Computed values

binary-encounter-Bethe (BEB) theory on G0W0 levels//ωB97X-D3(BJ) predicts that gaseous BCl(NEtMe) (name: chloro(ethylmethylamido)boron) (remark: not checked against measurements) has a total electron ionization cross section at 10 eV of 0.250 Å², a total electron ionization cross section at 12 eV of 0.730 Å², a total electron ionization cross section at 15 eV of 2.27 Å², a total electron ionization cross section at 20 eV of 5.94 Å², a total electron ionization cross section at 30 eV of 11.3 Å² and a total electron ionization cross section at 50 eV of 15.6 Å².
binary-encounter-Bethe (BEB) theory on G0W0 levels//ωB97X-D3(BJ) gives gaseous AlH3(py) (name: trihydrido(pyridine)aluminium) (remark: not checked against measurements) a total electron ionization cross section at 10 eV of 0.0499 Å², a total electron ionization cross section at 12 eV of 1.08 Å², a total electron ionization cross section at 15 eV of 3.23 Å², a total electron ionization cross section at 20 eV of 7.06 Å², a total electron ionization cross section at 30 eV of 12.4 Å² and a total electron ionization cross section at 50 eV of 16.5 Å².
binary-encounter-Bethe (BEB) theory on G0W0 levels//ωB97X-D3(BJ) gives gaseous Hf(OMe)4(OMe2) (name: (dimethyl ether)tetramethoxohafnium) (remark: not checked against measurements) a total electron ionization cross section at 10 eV of 0.119 Å², a total electron ionization cross section at 12 eV of 1.50 Å², a total electron ionization cross section at 15 eV of 4.20 Å², a total electron ionization cross section at 20 eV of 11.1 Å², a total electron ionization cross section at 30 eV of 21.4 Å² and a total electron ionization cross section at 50 eV of 30.3 Å².
binary-encounter-Bethe (BEB) theory on G0W0 levels//ωB97X-D3(BJ) gives gaseous YCl2(NiPr2) (name: dichloro(diisopropylamido)yttrium) (remark: not checked against measurements) a total electron ionization cross section at 10 eV of 0.310 Å², a total electron ionization cross section at 12 eV of 1.36 Å², a total electron ionization cross section at 15 eV of 5.02 Å², a total electron ionization cross section at 20 eV of 12.1 Å², a total electron ionization cross section at 30 eV of 21.9 Å² and a total electron ionization cross section at 50 eV of 29.7 Å².
binary-encounter-Bethe (BEB) theory on G0W0 levels//ωB97X-D3(BJ) gives gaseous Se(NEtMe)2 (name: bis(ethylmethylamido)selenium) (remark: not checked against measurements) a total electron ionization cross section at 10 eV of 0.818 Å², a total electron ionization cross section at 12 eV of 1.98 Å², a total electron ionization cross section at 15 eV of 4.74 Å², a total electron ionization cross section at 20 eV of 10.8 Å², a total electron ionization cross section at 30 eV of 19.6 Å² and a total electron ionization cross section at 50 eV of 26.4 Å².
binary-encounter-Bethe (BEB) theory on G0W0 levels//ωB97X-D3(BJ) predicts that gaseous Pt(CO)2(thf) (name: dicarbonyl(tetrahydrofuran)platinum) (remark: not checked against measurements) has a total electron ionization cross section at 10 eV of 0.623 Å², a total electron ionization cross section at 12 eV of 1.87 Å², a total electron ionization cross section at 15 eV of 4.27 Å², a total electron ionization cross section at 20 eV of 9.45 Å², a total electron ionization cross section at 30 eV of 17.5 Å² and a total electron ionization cross section at 50 eV of 24.3 Å².
binary-encounter-Bethe (BEB) theory on Hartree-Fock orbitals with an ωB97M-V threshold predicts that gaseous TeCl(NHtBu) (name: (tert-butylamido)chlorotellurium) (remark: not checked against measurements) has a total electron ionization cross section at 10 eV of 0.555 Å², a total electron ionization cross section at 12 eV of 1.30 Å², a total electron ionization cross section at 15 eV of 3.35 Å², a total electron ionization cross section at 20 eV of 7.92 Å², a total electron ionization cross section at 30 eV of 14.4 Å² and a total electron ionization cross section at 50 eV of 19.5 Å².
binary-encounter-Bethe (BEB) theory on G0W0 levels//ωB97X-D3(BJ) predicts that gaseous BCl2(OPh) (name: dichloro(phenoxy)borane) (remark: not checked against measurements) has a total electron ionization cross section at 10 eV of 0.143 Å², a total electron ionization cross section at 12 eV of 0.781 Å², a total electron ionization cross section at 15 eV of 3.12 Å², a total electron ionization cross section at 20 eV of 8.08 Å², a total electron ionization cross section at 30 eV of 15.5 Å² and a total electron ionization cross section at 50 eV of 21.7 Å².
binary-encounter-Bethe (BEB) theory on G0W0 levels//ωB97X-D3(BJ) gives gaseous P(OEt) (name: ethoxophosphorus) (remark: not checked against measurements) a total electron ionization cross section at 10 eV of 0.329 Å², a total electron ionization cross section at 12 eV of 0.782 Å², a total electron ionization cross section at 15 eV of 1.85 Å², a total electron ionization cross section at 20 eV of 4.23 Å², a total electron ionization cross section at 30 eV of 7.72 Å² and a total electron ionization cross section at 50 eV of 10.5 Å².
binary-encounter-Bethe (BEB) theory on G0W0 levels//ωB97X-D3(BJ) predicts that gaseous SiCpCl3 (name: trichloro(cyclopentadienyl)silane) (remark: not checked against measurements) has a total electron ionization cross section at 10 eV of 0.191 Å², a total electron ionization cross section at 12 eV of 0.746 Å², a total electron ionization cross section at 15 eV of 3.46 Å², a total electron ionization cross section at 20 eV of 9.16 Å², a total electron ionization cross section at 30 eV of 17.2 Å² and a total electron ionization cross section at 50 eV of 23.5 Å².